1. Ni3CuN [Pm-3m]: r²SCAN elastic constant C11 382 GPa, elastic constant C12 138 GPa, elastic constant C44 60.9 GPa
2. monoclinic YTaS4 [C2/c]: r2SCAN+rVV10 elastic constant C46 1.1 GPa
3. orthorhombic Mg2CrO2(BO3) [Pbam]: r2SCAN+U elastic constant C44 50.8 GPa, elastic constant C55 81.8 GPa, elastic constant C66 140 GPa
4. monoclinic Ba5Pt2O9(O2) [C2/c]: r²SCAN elastic constant C46 2.2 GPa